r2SCAN meta-GGA gives In on Ge's site next to Si on Ge's site in diamond-cubic Ge in Fd-3m (at the measured lattice, charge -1, atom: Ge with 3 Ge at 2.43 Å and 1 In at 2.56 Å, 2.6 Å from the defect) a Bader charge of Ge (ground state) of -0.12 e and a change in the Bader charge of Ge (from the perfect crystal) of -0.12 e.